{"formula": "AlBNAs", "sg": "R3m, No. 160", "case": "+2.4% biaxial strain in the (10-10) plane, other dimensions held", "xc": "DFT-PBEsol", "energy relative to the unstrained cell [meV/atom]": 16.34, "mean in-plane stress, positive in tension [GPa]": 8.428}
{"formula": "NiAs-type PtSn", "sg": "P63/mmc", "case": "-3.6% biaxial strain in the (0001) plane, other dimensions held", "xc": "CHGNet 0.3.0 (machine-learned potential)", "remark": "doubtful: it relaxed to a cell whose proportions differ from the given one's by over 8%", "energy relative to the unstrained cell [meV/atom]": 46.40, "mean in-plane stress, positive in tension [GPa]": -11.03}